Simulation summary

With DFT-r2SCAN, we obtain for vacancy-mediated Cd diffusion in Al1 Sc1 (No. 221) (occupying the Sc lattice site, associated with a missing Sc atom) (remark: not checked against measurements) an Eb(solute–vacancy), with Eb > 0 for attraction of 0.10 eV.

Calculations on the Si-Mg pair (Si_{N}–Mg_{Si}) in beta-silicon nitride (No. 176) (N site with Si coordination number 3 and average bond distance 1.74 Å, supercell moment 1 μB for charge -2, 0 μB for charge -3) with DD-r2SCAN (remark: the pair isn't bound at some charges; such values missed their lab check) yield an E_rel (q = -2, from the q = -3 geometry) of 1.22 eV, a SHR in charge state -2, from the geometry of charge state -3 of 29, an effective phonon energy ħΩ in charge state -2, along the -2/-3 configuration coordinate of 37 meV, an E_rel (q = -3, from the q = -2 geometry) of 1.15 eV, a SHR in charge state -3, from the geometry of charge state -2 of 24 and an effective phonon energy ħΩ in charge state -3, along the -2/-3 configuration coordinate of 42 meV.

Calculations on an O vacancy with one H 2.2 Å away (charge 0; as H on metal; the missing O was bonded to 3 Ga; the metals nearest to the vacant site are Ga at 1.6 Å, Ga at 1.7 Å, Ga at 2.4 Å, Ga at 3.7 Å and Ga at 3.7 Å) in a-InGaZnO (In:Ga:Zn = 1:4:1) with DFT-r2SCAN (remark: not checked against measurements; a learned potential made the glass; this form is never the stable one in HSE06) yield a second-moment width √M2 of the full In, Ga and H ESR hyperfine envelope of 66.0 mT, a standard deviation σ of the entire In, Ga and H hyperfine pattern in ESR after removing the nucleus with the largest contribution of 13.5 mT and a spin delocalization (participation ratio, fraction of the ~170-atom cell) of 0.030.

Calculations on In diffusion along the coincidence interface of Cu(111) with β-Si3N4(0001) (matched at 9:1 surface cells, rotated by 0°, Si3N4 strained by -0.3% and -0.3%) with DFT-PBEsol (remark: the same calculation in r2SCAN missed its lab check; an idealized interface) yield an activation enthalpy of diffusion in the [-101] direction, including any defect formation enthalpy of 1.80 eV, an activation enthalpy of diffusion in the [1-21] direction, including any defect formation enthalpy of 1.80 eV, a change in diffusion activation energy from bulk to boundary (direction of lowest activation energy) of 0.01 eV and a Qgb,min − Q_bulk + E_seg of -0.43 eV.

Calculations on the surface reaction CHCHCCHCH2CHC(ads) + O(ads) → CCHCH2CHCCHC(ads) + OH(ads) on Pt(111) with harmonic transition-state theory on optB88-vdW//rev-vdW-DF2 (remark: the same calculation in rev-vdW-DF2 missed its lab check on barriers) yield a 200 °C forward rate constant per site at unit coverages, log10(k/s⁻¹) of -2.8, a 300 °C forward rate constant per site at unit coverages, log10(k/s⁻¹) of 0.0, a 400 °C forward rate constant per site at unit coverages, log10(k/s⁻¹) of 2.0 and a log10 of the backward rate constant in site⁻¹ s⁻¹ at 300 °C and unit coverages of 2.2.

With RPBE//rev-vdW-DF2, we obtain for BH2OC(CF3)(CHC(CF3)(O))(ads) → BHOC(CF3)(CHC(CF3)(O))(ads) + H(ads) on Ir(111) (remark: not checked against measurements; a bond is so stretched that an adsorbate may be little more than its pieces; a lower, chelated state may have been missed) a reaction energy relative to isolated adsorbed species, without coadsorbate interactions of -0.29 eV.

With LC-ωPBE-D3(BJ)/SMD//B3LYP-D4 with no outer waters, we obtain for the aqueous conversion of [Fe(C4H2O4)(H2O)4]⁺ (octahedral, sextet, ligand bound by 2 carboxyl O) to [Fe(C4H3O4)(OH)(H2O)3]⁺ (octahedral, sextet, ligand bound by 2 carboxyl O, protonated at carboxyl O) (balanced by liquid water; ligand, in any protonation state: maleate) (remark: not checked against measurements) a ΔG°(25 °C) of 5.7 kJ mol⁻¹.

Calculations on the C-C pair (C_{O}–C_{O}) in polar orthorhombic hafnium oxide (No. 29) (charge -2, at a 3-fold site of O and a 4-fold site of O, C1 symmetry, atom: the other of the defect's two C, with 1 C, 4 Hf and 1 O as neighbours) with DFT-r2SCAN yield a single-atom spring constant k_max along the stiffest direction with all other atoms clamped of 27.2 eV/Å², a middle eigenvalue of the on-site force-constant matrix with all other atoms held fixed of 26.6 eV/Å² and a minimum principal value of the onsite force-constant tensor Φii (all other atoms clamped) of 14.4 eV/Å².